Computed values

Within r2SCAN on an unrelaxed geometry taken from a crystal, gaseous Co(C5Me5)2 (from the crystal with space group Cmce, 2 formula units per primitive cell) is found to have an energy of the S = 3/2 state relative to the S = 1/2 state of 122 kJ/mol and an energy of the S = 5/2 state relative to the S = 1/2 state of 513 kJ/mol. gaseous [In(NHtBu)3]2 was studied in PBE0-D3(BJ), where its shortest In-N distance, centre to ligand equals 2.064 Å, its maximum centre–ligand In–N bond distance equals 2.246 Å, its q_IAO of the central In equals 0.98 e, its QTAIM atomic charge q(In) at the central atom equals 1.64 e and its interatomic distance between the two central atoms equals 3.305 Å. Within HSE06-D3(BJ)//r2SCAN+rVV10, the reaction [C6H6N]* + MoCl5 → Cl* + [C6H6N]MoCl4 at a full inhibitor layer of aniline (bound by aniline + OH* → C6H6N* + H2O; 2.3 per nm²), less one molecule per cell, on hydroxylated m-ZrO2(-111), bridging OH coverage 4.5 nm⁻² (A = 1.33 nm² per cell) (remark: not checked against measurements; other bonds change too) is found to have an E(separated products) − E(separated reactants) of -0.46 eV. Within PBE0-D3(BJ) on r2SCAN+rVV10 geometries, the reaction Si-F + HF → Si-F + HF of one molecule with one Si-F bond in FSG dielectric (SiOF) with [F] = 7 at.% (Si36F8O68) (single representative bond, r = 1.58 Å, attacked Si: r(Si-F) = 1.58 Å, r(Si-O) = 1.60/1.61/1.61 Å, leaving F: bound to 1 Si) (remark: not checked against measurements; the glass is a bond-switching model) is found to have an E(pre-reaction complex) − E(empty glass) − E(free molecule) of -0.32 eV. gaseous YH (name: yttrium monohydride) was studied in B2GP-PLYP-D3(BJ)//ωB97X-D3(BJ) (remark: not checked against measurements; spin-contaminated), where its EA_v equals 0.11 eV, its adiabatic electron affinity Eea equals 0.17 eV and its vertical detachment energy of the anion equals 0.21 eV. An O atom (in C13H17HfO; bonded to C and Hf, and to Hf of the surface) of the adsorbed product of the step O-H* + Hf(MeCp)2Me(OMe) → O-Hf(MeCp)2(OMe)* + CH4 on hydroxylated monoclinic HfO2(-111), with 2.3 terminal OH and 2.3 bridging OH per nm² (coverage 0.76 per nm²) was studied in PBEsol ΔSCF on r2SCAN+rVV10 geometries (remark: its lab check passed, but had no case like this; the product may have lower forms), where its BE(O 1s) relative to E_vac of the surface prior to adsorption (single-line experimental calibration) equals 536.97 eV and its O 1s BE shift from the substrate signal equals 1.62 eV. Within r2SCAN+rVV10, the 4-formula-unit SrTiO3 perovskite supercell with 1 Ba substituted for Sr ((110) film at -2% biaxial strain, space group Pmm2, pseudocubic axes a ≤ b) (remark: this method missed its lab check; functionals disagree on how polar it is; for one orientation of the dopants; the cell is polar, so this may be a frozen ferroelectric's response; its symmetry isn't settled; r2SCAN+rVV10 missed a lab check of how strain shifts anatase's soft mode; omits the quantum motion that keeps real SrTiO3 non-polar) is found to have an ω_soft (E ∥ a) of 113 cm^-1, a soft-mode frequency along the b axis of 113 cm^-1, an ω_soft (E ∥ c) of 142 cm^-1, an a-axis soft-mode contribution normalized to the a-axis ionic dielectric constant of 0.11, a soft-mode fraction of the ionic dielectric constant along b of 0.11 and a fraction of the c-axis ionic permittivity due to the soft mode of 0.29. Within B2GP-PLYP-D3(BJ)//ωB97X-D3(BJ), the gas-phase dissociative ionization e⁻ + Ru(allyl)Br → RuBr⁺ + allyl + 2 e⁻ (remark: not checked against measurements) is found to have a minimum energy thermochemically required for the reaction at 0 K of 11.31 eV. Si-terminated ZrSi2(021) with subsurface interstitial N (axes c < a < b, 1.6 N atoms/nm², most stable site 2.58 to 5.16 Å deep) was studied in BEEF-vdW on rescaled rev-vdW-DF2 geometries (remark: the same calculation in rev-vdW-DF2 missed its lab check on pure metals), where its E_abs(N) vs. NH3(g) − 3/2 H2(g) (exothermic if < 0) equals 2.13 eV and its energy difference ΔE with respect to N at the surface adsorption site equals 2.27 eV. A Ni substitutional (NiSi) in c-elemental silicon (charge -1, spin 1/2, about Cs symmetry, nucleus: Ni with 4 Si at 2.23 to 2.27 Å, part of the defect and with the most spin) was studied in r2SCAN on HSE06 geometries (remark: not checked against measurements; not the lowest state that a search found; the ground state is unsure), where its nuclear quadrupole coupling constant e²qQ/h of ⁶¹Ni equals -36.8 MHz. Within r2SCAN+rVV10, single Re atom on free-standing monolayer 1H-WSe2 with a single W vacancy (as-landed position, atom supplied from below) is found to have a Bader effective charge of Re, positive for electron loss of 0.71 e, a Hirshfeld spin population of Re, N↑ − N↓ of 0.43 μ_B, a M_tot of 1 μ_B, a minimum Re–Se distance of 2.48 Å and a minimum Re–W distance of 3.17 Å. Within ωB97M-V//ωB97X-D3(BJ), dissociative ionization of gaseous AlH(OH)2 to AlH(OH)⁺ + OH + 2e⁻ by electron impact (remark: not checked against measurements) is found to have a minimum energy thermochemically required for the reaction at 0 K of 12.53 eV. Within r2SCAN on PBEsol geometries, randomly placed interstitial O atoms in Al3Sc [Pm-3m] (2.9 per 100 lattice sites) is found to have an approx. Sc share of PDOS(EF) of 69 %, an approx. Al share of PDOS(EF) of 29 % and an approx. O share of PDOS(EF) of 1 %. Within RPBE, Pd on Al's site in theta-CuAl2 [I4/mcm] (remark: not checked against measurements) is found to have a defect relaxation volume of -2.5 Å³, a dE_f/dε for biaxial strain in the (001) plane, tension positive of -36 meV/% and a dE_f/dε (uniaxial stress ∥ [100], tensile ε > 0) of -11 meV/%. Within RPBE//rev-vdW-DF2, Mo(NH)I4 adsorbed on Mo/N-terminated β-Mo2N(001) (remark: the same calculation in rev-vdW-DF2 missed its lab check; a pose with a barely broken bond is lower; close to its periodic image, so may depend on the cell's size; some starts fell apart, so it may be short-lived) is found to have a formation energy w.r.t. Mo(s) + HI(g) + NH3(g) + H2(g) of -4.66 eV. Within DFT-r2SCAN, the Σ3 (441)/(225)[1-10] asymmetric tilt grain boundary in fcc Ag is found to have a largest interstitial void radius, measured to the nearest nucleus of 2.18 Å. Within DFT-HSE06, an interstitial Br atom (Br(i)) in α-germanium (in the energetically most favorable arrangement on its migration route) (remark: the same calculation in r2SCAN missed its lab check) is found to have a relaxation volume of the defect with charge +1, electron chemical potential at the VBM of 31.7 Å³ and a relaxation volume for q = +1, EF at the CBM of 39.8 Å³. Within DFT-PBEsol, a random distribution of interstitial oxygen in wolfram (W) [Im-3m] (concentration of 3.0 per 100 host sites) is found to have a crystal density of 19.4 g/cm^3 and a relative volume difference from the pristine crystal with the same number of sites (uncertain by 0.5 percentage points or more) of 1.8 %. Within r2SCAN+rVV10, one Ar atom in hydrogenated a-C containing 36 atom % H (C96H54 supercell) (at the saddle point of the hop through one cell's limiting aperture, centered 1.46 Å from the closest atom of the undeformed glass, nearest contact Ar–H 1.93 Å) (remark: the glass is a bond-switching model) is found to have a net charge on the Ar atom by Bader partitioning of -0.02 e, a maximum host-atom displacement of 0.85 Å and a strain energy stored in the glass of 0.85 eV. An In atom (bonded to 5 O; to 4 O without the defect; 3.15 Å from the defect) at an O vacancy (charge +2; the missing O was bonded to 2 In and 2 Zn; nearest metals Zn at 2.3 Å, Zn at 3.1 Å, In at 3.1 Å and In at 3.2 Å) in low-density amorphous InGaZnO4 (5.24 g/cm³) was studied in LAK on r2SCAN geometries (remark: such values missed their lab check, which had only other elements; a learned potential made the glass), where its ¹¹⁵In C_Q equals 239 MHz. wurtzite AlN alloyed with La at 16.7% of the cation sites ((0001) film, -2% epitaxial strain, one Al40La8N48 SQS supercell, single-domain state) was studied in DFT (LDA) (remark: the same calculation in r2SCAN+rVV10 missed its lab check), where its out-of-plane d33,f of a substrate-clamped film equals 3.28 pm/V. an intermediate of the gas-phase addition MoO2Cl2 + BH3 → MoH(O)(BH2O)Cl2 (singlet, with both the old and the new bonds) was studied in r2SCAN-D4//ωB97X-D3(BJ) (remark: not checked against measurements), where its H_rel (298 K, separated reactants as zero) equals -89.9 kJ/mol. Within r2SCAN+rVV10, the etch step *NH + HBr(g) → Br (held as an anion, near the surface but with no covalent bond to it) + *NH-H (HBr splitting its H-Br bond) on TiN(111), with a full layer of NH in the places of the next N (0.93 nm² cell) is found to have a zero-point vibrational energy correction to the adsorption energy before reaction of 0.03 eV and a zero-point energy correction to the reaction energy, from separated reactants to product of 0.15 eV. an isolated pair of neutral Li and F atoms (lowest electronic state found, spin-unrestricted) was studied in scalar-relativistic r2SCAN, where its net number of unpaired spins at a separation of 0.9 Å equals 0.00, its net number of unpaired spins at a separation of 1 Å equals 0.00, its net number of unpaired spins at a separation of 1.1 Å equals 0.00 and its net number of unpaired spins at a separation of 1.2 Å equals 0.00.